{"formula": "MgCd3SSe3", "sg": "Cm", "case": "(010) surface, 8.5 Å film", "xc": "r2SCAN meta-GGA", "conduction band minimum below the vacuum level [eV]": 3.9}
{"formula": "K2NaNbSe4", "sg": "I-42m", "case": "(100) surface, 8.0 Å film", "xc": "r2SCAN meta-GGA", "remark": "doubtful: the cells may differ in a second way, such as a distortion that only some of them made, so their differences needn't come from the stated change", "conduction band minimum below the vacuum level [eV]": 3.9}
{"formula": "ordered MgS₀.₈Se₀.₂(100) surface", "sg": "No. 139", "case": "3.7 Å film", "xc": "HSE06 hybrid DFT", "conduction band minimum below the vacuum level [eV]": 3.0}
{"formula": "ordered GaP₀.₅Sb₀.₅(112̄0) surface", "sg": "No. 156", "case": "8.1 Å film", "xc": "HSE06 hybrid DFT", "conduction band minimum below the vacuum level [eV]": 3.6}
{"formula": "KGaPo₂(101) surface", "sg": "No. 140", "case": "5.5 Å film", "xc": "r2SCAN meta-GGA", "conduction band minimum below the vacuum level [eV]": 2.8}
{"formula": "GaAl3As3Sb", "sg": "P3m1", "case": "(11-20) surface, 4.1 Å film", "xc": "DFT (PBEsol)", "conduction band minimum below the vacuum level [eV]": 3.8}
{"formula": "BiAlO₃", "case": "film, in (100) orientation,, about 8 Å thick (on the ordered crystal's own axes), with Sc for the outermost Bi", "xc": "HSEsol", "conduction band minimum below the vacuum level [eV]": 2.9}
{"formula": "Cs₄RuO₄(100) surface", "sg": "No. 87", "case": "4.3 Å film", "xc": "HISS", "remark": "not the ground state", "conduction band minimum below the vacuum level [eV]": 1.1}
{"formula": "Rb₂MnHgCl₆(100) surface", "sg": "No. 225", "case": "7.2 Å film", "xc": "r2SCAN meta-GGA", "remark": "not the ground state; doubtful: the run may have ended in a false, metastable or unconverged electronic or spin state", "conduction band minimum below the vacuum level [eV]": 5.5}
{"formula": "CaSnF₆(001) surface", "sg": "No. 225", "case": "4.2 Å film", "xc": "HSE12s", "conduction band minimum below the vacuum level [eV]": 2.9}
{"formula": "SrSn₂Te₃(112̄0) surface", "sg": "No. 164", "case": "4.5 Å film", "xc": "HSE06 hybrid DFT", "conduction band minimum below the vacuum level [eV]": 2.7}
{"formula": "Cd3Hg2STe4", "sg": "R3m", "case": "(11-20) surface, 9.0 Å film", "xc": "DFT-LDA", "conduction band minimum below the vacuum level [eV]": 4.3}